Q: What does PBE give for the (001) surface of HfTiO4 (space group P2/c) (10.1 Å film)?
A: The ionization potential is 6.00 eV.

Q: What does r2SCAN give for beta-MoB2 (space group R-3m)?
A: The density of states within about 0.4 eV of the Fermi energy is 0.280 states/eV per atom.

Q: What does PBE give for HfZr2CN2 (space group Immm)?
A: The formation energy per atom is -1.54 eV per atom.

Q: What does PBEsol give for NiAs-type NiTe (space group P6_3/mmc)?
A: The density of states within about 0.2 eV of the Fermi energy is 0.597 states/eV per atom.

Task: estimate the PBEsol result for SnSi3SSe7 (space group P1) (remark: doubtful: it includes the strain energy of another functional's geometry).
Answer: mixing energy relative to Sn4SSe7 and Si4SSe7 in the C2 structure -0.588 meV atom⁻¹

Task: estimate the PBEsol result for Ni6CuAgAl8 intermetallic (space group Cmmm).
Answer: density of states within about 0.4 eV of the Fermi energy 0.317 states/eV per atom and mixing energy relative to Ni3AgAl4 and Ni3CuAl4 in the Cmmm structure 6.702 meV atom⁻¹

Task: estimate the PBEsol result for In2Ga3AlAs5P (space group Cm).
Answer: formation energy per atom -0.28 eV per atom

Q: What does PBE give for hexagonal close-packed Ru?
A: The lattice constant a is 2.721 Å and the lattice constant c is 4.289 Å.
As measured, it has a = 2.706 Å (hexagonal, 293 K).

Q: What does PBE give for neutral antisite zirconium on the hafnium sublattice in hafnium zirconium sulfide HfZr2S6 (space group P-3m1) (36-atom cell, μ_i = μ_i(pure element)) (remark: doubtful: it includes the strain energy of another functional's geometry)?
A: The E_f is -0.08 eV.

Task: estimate the r2SCAN result for antiferrodistortive SrTiO3(100) (8.3-Å-thick slab).
Answer: surface energy γ 1.24 J/m^2

Task: estimate the PBE result for chalcopyrite CuInS2(110) (space group I-42d) (5.8-Å-thick slab) (remark: doubtful: it includes the strain energy of another functional's geometry).
Answer: surface energy γ 0.49 J/m^2

Task: estimate the PBE result for In2NP(11-20) (space group P3m1) (3.8-Å-thick slab).
Answer: ionization potential 5.24 eV

Q: What does PBEsol give for a (0001) surface slab of Mn3Sn intermetallic (thickness ~8 Å, Ni replacing the outermost Mn atoms)?
A: The work function φ is 4.68 eV.

Q: What does PBE give for Cd2HgS2Se (space group P3m1)?
A: The lattice constant a is 4.269 Å and the lattice constant c is 10.45 Å.

Q: What does PBEsol give for neutral antisite hafnium on the rhenium sublattice in hafnium rhenium silicide HfReSi (space group P31m) (27-atom cell, μ_i = μ_i(pure element))?
A: The E_f is 1.36 eV.

Q: What does HSE06@PBE give for wurtzite Si0.5Ge0.5?
A: The theoretical minimum direct energy gap is 1.038 eV.